DFT results

GaRh2Sr (R-3m); DFT-r2SCAN; spectral width of the hyperbolic regime: 0.00 eV; avg. Im ε_inter for λ from 800 to 2500 nm: 43
stannous telluride (SnTe) (P63/mmc); r2SCAN+rVV10; dNN(Sn–Te): 3.19 Å
InAg4 (Fdd2); DFT-r2SCAN; real part of the dielectric function at 633 nm: -18; imaginary permittivity ε″ at 633 nm: 19
LiCd3 (P63/mmc); DFT-r2SCAN; dip position in the reflection spectrum: 460 nm; R at the reflectance dip: 78 %
Zn3Fe9P8O32 (P-1); r2SCAN+U; O 2p PDOS per atom integrated over occupied states: 5.1; band center ε_2p − E_VBM of occupied O states: -4.72 eV
AlNiU (P-62m); DFT-r2SCAN; incompressibility: 112 GPa
La2Pd4GaSb3 (P-4m2), 121Sb Mössbauer spectrum; DFT-r2SCAN; average isomer shift relative to InSb: 1.64 mm/s
AcCs5O4 (C2/m); r2SCAN+rVV10; conduction-band effective mass: 0.45 m0